First-principles data

[optB88-vdW//rev-vdW-DF2] CH3OH* → CH2OH* + H* on Mo(110) precovered with 3.6 PF3/nm², simulation cell of 1.12 nm² in the surface plane (remark: the same calculation in rev-vdW-DF2 missed its lab check on clean surfaces' barriers; any barrier to entering the layer is left out): energy of the transition state relative to the gas-phase reactant = -0.42 eV
[rev-vdW-DF2] HCOOH* → HCOO* + H* on Ru(10-15) precovered with 5.9 C2H5/nm², simulation cell of 1.35 nm² in the surface plane (remark: this method missed its lab check on clean surfaces' barriers; the layer has a lower arrangement that the search missed; the layer rearranges into a higher form than its reference, and a lower one may exist; the search may have missed a lower arrangement of the layer; any barrier to entering the layer is left out): energy of the transition state relative to the gas-phase reactant = -0.25 eV